First-principles data

Task: estimate the DFT (r2SCAN) result for Zr5Ru4Zn in P4/mmm, tetragonal.
Answer: volume-normalized absorption cross section of a small nanosphere in water (400–700 nm) 11 μm²/μm³ and volume-normalized absorption cross section of a small nanosphere in water (700–1350 nm) 4.1 μm²/μm³